Computed values

| crystal | symmetry | method | result |
|---|---|---|---|
| YZr | Pbcm, #57 | r2SCAN | electron occupation of the 4d subshell per yttrium atom 2.0; occupied Y 4d band centre relative to E_F -1.07 eV; electron occupation of the 4d subshell per zirconium atom 3.1; occupied Zr 4d band centre relative to E_F -1.22 eV |
| Y₄NiSb | P2₁/m, #11 | r2SCAN | electron occupation of the 5p subshell per antimony atom 3.9; occupied Sb 5p band centre relative to E_F -3.01 eV |
| Mg₂Ni₃Ir | P6₃/mmc, #194 | r2SCAN | electron occupation of the 3d subshell per nickel atom 8.9; occupied Ni 3d band centre relative to E_F -2.08 eV; electron occupation of the 5d subshell per iridium atom 8.4; occupied Ir 5d band centre relative to E_F -3.20 eV |
| Ti₄CSb₂N | P3̄m1, #164 | r2SCAN | electron occupation of the 5p subshell per antimony atom 3.5; occupied Sb 5p band centre relative to E_F -3.81 eV; electron occupation of the 2p subshell per nitrogen atom 4.2; occupied N 2p band centre relative to E_F -5.37 eV |
| TiNbO₄ | I4₁md, #109 | r2SCAN+U | electron occupation of the 3d subshell per titanium atom 2.1; normalized first moment of the occupied Ti 3d projected density of states about the VBM -3.33 eV; electron occupation of the 4d subshell per niobium atom 2.5; normalized first moment of the occupied Nb 4d projected density of states about the VBM -6.18 eV; electron occupation of the 2p subshell per oxygen atom 4.9; normalized first moment of the occupied O 2p projected density of states about the VBM -4.83 eV |
| C₆H₈O₄Zn | P2/c, #13 | r2SCAN+rVV10 | electron occupation of the 2p subshell per oxygen atom 4.8; normalized first moment of the occupied O 2p projected density of states about the VBM -3.00 eV |
| SrSiO₃ | R3̄c, #167 | r2SCAN | electron occupation of the 3p subshell per silicon atom 0.9; normalized first moment of the occupied Si 3p projected density of states about the VBM -3.65 eV; electron occupation of the 2p subshell per oxygen atom 5.2; normalized first moment of the occupied O 2p projected density of states about the VBM -1.94 eV |
| Y₂MnSi | Amm2, #38 | r2SCAN | electron occupation of the 4d subshell per yttrium atom 2.1; occupied Y 4d band centre relative to E_F -1.63 eV; electron occupation of the 3d subshell per manganese atom 5.5; occupied Mn 3d band centre relative to E_F -3.18 eV; electron occupation of the 3p subshell per silicon atom 3.4; occupied Si 3p band centre relative to E_F -2.19 eV |
| RhGa₂Ge | Cmcm, #63 | r2SCAN | electron occupation of the 4d subshell per rhodium atom 8.3; occupied Rh 4d band centre relative to E_F -3.32 eV; electron occupation of the 4s subshell per gallium atom 1.1; occupied Ga 4s band centre relative to E_F -6.69 eV; electron occupation of the 4p subshell per gallium atom 2.1; occupied Ga 4p band centre relative to E_F -4.30 eV |
| CaCF | C2/m | r2SCAN | electron occupation of the 2p subshell per carbon atom 3.1; normalized first moment of the occupied C 2p projected density of states about the VBM -1.07 eV; electron occupation of the 2p subshell per fluorine atom 5.8; normalized first moment of the occupied F 2p projected density of states about the VBM -3.93 eV |
| Li₂GdIO₆ | R3̄, #148 | r2SCAN | electron occupation of the 2p subshell per oxygen atom 5.0; normalized first moment of the occupied O 2p projected density of states about the VBM -2.01 eV |
| ordered Sn₀.₅Ge₀.₅Se | P2₁/m, #11 | r2SCAN+rVV10 | electron occupation of the 5s subshell per tin atom 1.9; occupied Sn 5s band centre relative to E_F -6.45 eV; electron occupation of the 5p subshell per tin atom 1.8; electron occupation of the 4s subshell per germanium atom 1.9; occupied Ge 4s band centre relative to E_F -7.66 eV; electron occupation of the 4p subshell per germanium atom 1.9 |